DFT results

r²SCAN (on a learned potential's structure, mesh ang: 45) run on molybdenum grain boundary with Σ7 misorientation and boundary plane (123) finished: grain-boundary energy γ_GB = 2.094 J m-2
PET-MAD (a learned potential) run on Σ9(114) GB in Cu (model 2) finished: grain-boundary energy γ_GB = 0.741 J m-2, grain boundary expansion = 0.281 angstrom
r2SCAN run on (213̄0)-plane grain boundary in elemental Ru finished: grain-boundary energy γ_GB = 1.869 J m-2, grain boundary expansion = 0.314 angstrom, GB resistance-area product (RA) = 0.612 fΩ m²